Computed values

orthorhombic HfZrNbN3 [Imm2, no. 44]; DFT (PBEsol); density of states within about 0.2 eV of the Fermi level 0.320 states/eV per atom
orthorhombic Hf2ZrC3(0 1 0) surface [Immm, no. 71], 6.9 Å thick film; DFT (PBEsol); density of states within about 0.2 eV of the Fermi level 0.176 states/eV per atom
cubic Cr [Im-3m, no. 229]; DFT (PBEsol); density of states within about 0.2 eV of the Fermi level 0.680 states/eV per atom; mean Fermi velocity 5.373 10⁵ m/s
cubic MgLiBi [F-43m, no. 216]; DFT (PBE) (remark: doubtful: the cell's symmetry or starting geometry may have kept it from a lower structure); density of states within about 0.2 eV of the Fermi level 0.266 states/eV per atom
Ba3LaAs2 [Immm]; r2SCAN meta-GGA; density of states within about 0.2 eV of the Fermi level 0.774 states/eV per atom
Si2CGe [P3m1]; DFT (PBEsol); density of states within about 0.2 eV of the Fermi level 0.256 states/eV per atom; mean Fermi velocity 5.516 10⁵ m/s
rhombohedral MgAu2PbSn2(11-20) surface [R3m, no. 160], 4.6 Å thick film; DFT (PBEsol) (remark: doubtful); density of states within about 0.2 eV of the Fermi level 0.458 states/eV per atom
VReSi4, (100) surface slab, thickness ≈ 8 Å, indexed as {001} in the underlying tetragonal cell, Sn substituted for the outermost Si; r2SCAN meta-GGA; density of states within about 0.2 eV of the Fermi level 0.603 states/eV per atom
rhombohedral GeSb2Se2Te2(10-11) surface [R-3m, no. 166], 7.1 Å thick film; r2SCAN meta-GGA; density of states within about 0.2 eV of the Fermi level 0.364 states/eV per atom
trigonal TaGeSi(0001) surface [P3_212, no. 153], 4.4 Å thick film; DFT (PBEsol); density of states within about 0.2 eV of the Fermi level 0.610 states/eV per atom
tetragonal Ni2B(1 0 1) surface [I4/mcm, no. 140], 8.0 Å thick film; vdW-DF2; density of states within about 0.2 eV of the Fermi level 0.604 states/eV per atom
TaW2Mo2 [Fmm2], (010) surface, 4.5 Å film; DFT (PBE); density of states within about 0.2 eV of the Fermi level 1.101 states/eV per atom
tetragonal RuO2(0 0 1) surface [P4_2/mnm, no. 136], 7.7 Å thick film; DFT (PBE); density of states within about 0.2 eV of the Fermi level 0.488 states/eV per atom
C54 TiSi2(0 0 1) surface, 6.4 Å thick film; DFT-LDA; density of states within about 0.2 eV of the Fermi level 0.935 states/eV per atom
monoclinic TaSnS3Se [Pm, no. 6]; PBE+D3(BJ); density of states within about 0.2 eV of the Fermi level 0.394 states/eV per atom
K, (001) surface slab, ca. 8 Å thick; DFT (PBE); density of states within about 0.2 eV of the Fermi level 0.910 states/eV per atom
NiAs-type CrSb(10-10) surface [P6_3/mmc, no. 194], 10.4 Å thick film; r2SCAN meta-GGA; density of states within about 0.2 eV of the Fermi level 0.337 states/eV per atom; largest spin moment on one atom 3.338 μB
T′-phase La2CuO4; optB88-vdW (remark: doubtful); density of states within about 0.2 eV of the Fermi level 0.113 states/eV per atom
GeTe [P63/mmc]; r2SCAN meta-GGA (remark: doubtful); density of states within about 0.2 eV of the Fermi level 0.127 states/eV per atom
tetragonal LaIrSi3 [I4mm, no. 107]; DFT (PBE); density of states within about 0.2 eV of the Fermi level 0.331 states/eV per atom
Pt3Au2Cu, (100) film, about 9 Å thick (on the ordered crystal's own axes); r2SCAN meta-GGA (remark: doubtful); density of states within about 0.2 eV of the Fermi level 0.609 states/eV per atom
Y2AlSnSi2 [C2/m]; WC; density of states within about 0.2 eV of the Fermi level 0.383 states/eV per atom
ScVSi2 [Pmc21]; DFT-LDA; density of states within about 0.2 eV of the Fermi level 0.352 states/eV per atom
TiGa3, (100) surface slab, ca. 8 Å thick; r2SCAN meta-GGA; density of states within about 0.2 eV of the Fermi level 0.648 states/eV per atom
tetragonal NaYBi(0 0 1) surface [I4/mmm, no. 139], 8.3 Å thick film; DFT (PBE); density of states within about 0.2 eV of the Fermi level 0.583 states/eV per atom
Si3C [Imm2], (110) surface, 12.9 Å film; DFT-LDA; density of states within about 0.2 eV of the Fermi level 0.161 states/eV per atom
MoPt2-type VNi2(0 1 0) surface, 3.6 Å thick film; r2SCAN meta-GGA; density of states within about 0.2 eV of the Fermi level 1.044 states/eV per atom; spin polarisation near the Fermi level -0.24 %; largest spin moment on one atom 1.567 μB
BaPtSb [P-6m2], (11-20) surface, 9.2 Å film; DFT (PBE); density of states within about 0.2 eV of the Fermi level 0.836 states/eV per atom
trigonal ScHf2C3(10-10) surface [P-3m1, no. 164], 11.3 Å thick film; DFT (PBEsol); density of states within about 0.2 eV of the Fermi level 0.371 states/eV per atom
trigonal Ti3AlN4(11-20) surface [P3m1, no. 156], 8.0 Å thick film; DFT (PBEsol); density of states within about 0.2 eV of the Fermi level 0.418 states/eV per atom
VCrPt4 [C2/m], (100) surface, 4.2 Å film; DFT (PBE) (remark: not the ground state); density of states within about 0.2 eV of the Fermi level 1.425 states/eV per atom; spin polarisation near the Fermi level 2.47 %; largest spin moment on one atom 3.154 μB
orthorhombic ordered PdGe0.5Si0.5(1 0 0) surface [Pmn2_1, no. 31], 8.7 Å thick film; r2SCAN meta-GGA; density of states within about 0.2 eV of the Fermi level 0.392 states/eV per atom